Crystal, Symmetry, Theory, Remark, Result
YSc2Ni4Ge4, No. 71, DFT-r2SCAN, -, field gradient Vzz (Y) 1.48 ×10²¹ V/m²; field gradient's asymmetry (Y) 0.34; field gradient Vzz (Sc) -1.28 ×10²¹ V/m²; field gradient's asymmetry (Sc) 0.59; quadrupole coupling size (Sc) 6.79 MHz; highest NQR line (Sc) 1.40 MHz
Ta4Nb3Ru, No. 123, DFT-r2SCAN, -, shear modulus 66.0 GPa; Young's modulus 179 GPa; Poisson ratio 0.36; density 13.2 g/cm³; hydrostatic bulk modulus 209 GPa; universal anisotropy index 0.02
Ni3PtSi4, No. 11, DFT-r2SCAN, -, states at the Fermi level per eV per atom of its element (Ni 3d) 0.30; states at the Fermi level per eV per atom of its element (Pt 5d) 0.16; states at the Fermi level per eV per atom of its element (Si 3p) 0.19
Mg2Pd9Sn, No. 123, DFT-r2SCAN, -, formation energy -0.47 eV per atom
Pd8BiTe2, No. 12, DFT-r2SCAN, -, unscreened plasma energy of free electrons 3.46 eV; least unscreened plasma energy over polarisations 2.89 eV; plasmonic quality −ε1/ε2 at 633 nm 0.27; sunlight absorbed by an opaque piece 38 %; daylight through a 10 nm film 26 %; width of hyperbolic range 0.00 eV
NiIrSe4, No. 10, r2SCAN+rVV10, -, states at the Fermi level 0.33 per eV per atom
Ag2Cr2O7, No. 12, DFT-r2SCAN, -, mean Bader basin volume (Ag) 18.2 Å³; mean Bader basin volume (Cr) 7.3 Å³; mean Bader basin volume (O) 15.3 Å³
RhPt3B2, No. 6, DFT-r2SCAN, "metallic, and in good metals electrons carry most of the heat", bulk over shear modulus 5.31; longitudinal sound speed 4.48 km/s; transverse sound speed 1.74 km/s; mean sound speed 1.97 km/s; Debye temperature 251 K; minimum lattice thermal conductivity 0.81 W/(m K)
K3CaNi2F9, P-3m1, r2SCAN+U, -, field gradient Vzz (Ca) -0.96 ×10²¹ V/m²; field gradient's asymmetry (Ca) 0.00; quadrupole coupling size (Ca) 0.949 MHz; highest NQR line (Ca) 0.203 MHz; field gradient Vzz (Ni) 0.045 ×10²¹ V/m²; field gradient's asymmetry (Ni) 0.00
YGa2Al, No. 63, DFT-r2SCAN, -, volume 19.3 Å³ per atom
Sc2Mg2CuAgAu2, No. 115, DFT-r2SCAN, -, bulk modulus 96 GPa
superfluorous phase B (Mg10Si3O14F4), -, DFT-r2SCAN, -, formation energy -3.19 eV per atom
KTlTcF6, No. 163, DFT-r2SCAN, -, magnetic moment 0.00 μB per atom
TlAuVCl6, P1, DFT-HSE06, -, sizes of the largest moments within atomic spheres (V) 0.97 μB
La8Ir2Pt3, No. 12, DFT-r2SCAN, -, elastic constant (C46) 1.2 GPa
C18H8F2S2, P21/c, r2SCAN+rVV10, -, hole mass (at 3° from c) 3.5 m_e; hole mass (along b) 5.4 m_e; hole mass (at 3° from the normal to the bc plane) 8.1 m_e